1. O solute at the bcc Mo Σ3 (110) twist boundary, interstitial, 1.19 solute atoms per nm²: r2SCAN + Landauer transport (remark: this method missed its lab check on pure metals' clean boundaries; may not be converged) added area-specific resistance vs. the undoped boundary 0.094 fΩ m², specific resistance (resistance × area) 0.854 fΩ m², ⟨R⟩, average electron reflection probability 49.7 %, conductance per area from the Landauer formula 0.5819 ×10¹⁵ S/m²
2. Co at the Σ5 (310)[001] symmetric tilt grain boundary in fcc Cu, substituting for Cu, 2.47 solute atoms per nm²: LDA + Landauer transport (remark: the same calculation in r2SCAN missed its lab check on pure metals' clean boundaries; the functionals differ widely on the added resistance; what a magnetic solute adds depends strongly on the functional; may not be converged) added area-specific resistance vs. the undoped boundary 0.187 fΩ m², specific resistance (resistance × area) 0.336 fΩ m², ⟨R⟩, average electron reflection probability 27.8 %, conductance per area from the Landauer formula 0.8286 ×10¹⁵ S/m²
3. interstitial N at the Σ3 (111)[1-10] symmetric tilt grain boundary in CsCl-type NiAl, 7.04 solute atoms per nm²: r2SCAN + Landauer transport (remark: this method missed its lab check on pure metals' clean boundaries; may not be converged) added area-specific resistance vs. the undoped boundary 0.318 fΩ m², specific resistance (resistance × area) 1.02 fΩ m², ⟨R⟩, average electron reflection probability 52.3 %, conductance per area from the Landauer formula 0.5143 ×10¹⁵ S/m²
4. Ti-decorated Σ11 (113)[1-10] STGB of FCC Rh, substituting for Rh, 2.78 solute atoms per nm²: LAK + Landauer transport (remark: the same calculation in r2SCAN missed its lab check on pure metals' clean boundaries; may not be converged) added area-specific resistance vs. the undoped boundary 0.114 fΩ m², specific resistance (resistance × area) 0.300 fΩ m², ⟨R⟩, average electron reflection probability 41.8 %, conductance per area from the Landauer formula 1.390 ×10¹⁵ S/m²